[r2SCAN+rVV10] monoclinic Bi₃La₄N₂ in C2/m: unscreened plasma energy of free electrons = 2.06 eV, least unscreened plasma energy over polarisations = 1.00 eV, lowest plasmon = 12.36 eV, sunlight absorbed by an opaque piece = 64 %, daylight through a 10 nm film = 43 %, width of hyperbolic range = 0.21 eV
[r2SCAN+rVV10] trigonal Cd₂CaCs₃Br₉ in P3̄m1: energy of formation = -1.74 eV per atom
[r2SCAN] cubic NpLiF₆ in Fm3̄m: sizes of spin moments (with spin-orbit coupling, Np) = 1.65 μB, net spin moment (with spin-orbit coupling) = 1.88 μB per formula unit
[HSE06] cubic perovskite NiAgF₃ in Pm3̄m: sizes of the largest moments within atomic spheres (Ni) = 1.74 μB
[r2SCAN] tetragonal ZnMn₄Hf₅ in P4/mmm: states at the Fermi level = 0.86 per eV per atom
[r2SCAN+rVV10] monoclinic La₄As₂TeSe in P2/m: nearest neighbours (La–As) = 3.01 Å, nearest neighbours (La–Se) = 3.16 Å, nearest neighbours (La–Te) = 3.22 Å
[r2SCAN+rVV10] triclinic Ag₂SbTe₅ in P1̄: electrons per atom (filled shells, Ag 4d) = 9.9, band centre from the Fermi level (filled shells, Ag 4d) = -4.47 eV, electrons per atom (filled shells, Sb 5s) = 1.8, band centre from the Fermi level (filled shells, Sb 5s) = -9.32 eV, electrons per atom (filled shells, Sb 5p) = 3.0, band centre from the Fermi level (filled shells, Sb 5p) = -3.80 eV
[r2SCAN+rVV10] rhombohedral La₈AsP₃S₄ in R3̄m: volume = 26.7 Å³ per atom
[r2SCAN] trigonal In₂Ba₃TeO₉ in P3̄m1: field gradient Vzz (In) = 3.23 ×10²¹ V/m², field gradient's asymmetry (In) = 0.00, quadrupole coupling size (In) = 60.4 MHz, highest NQR line (In) = 10.1 MHz, field gradient Vzz (Te) = 0.95 ×10²¹ V/m², field gradient's asymmetry (Te) = 0.00
[r2SCAN] AgTi4S8 in R-3m: reflectance (450 nm) = 24 %, reflectance (550 nm) = 33 %, reflectance (633 nm) = 36 %, reflectance (650 nm) = 36 %
[r2SCAN] tetragonal AgCu₂Pt₉ in P4/mmm: elastic constant (C11) = 300 GPa, elastic constant (C12) = 208 GPa, elastic constant (C13) = 205 GPa, elastic constant (C33) = 302 GPa, elastic constant (C44) = 92.8 GPa, elastic constant (C66) = 94.3 GPa
[r2SCAN] rhombohedral Mn₃Zr in R3̄m: largest spin moment within a sphere = 3.40 μB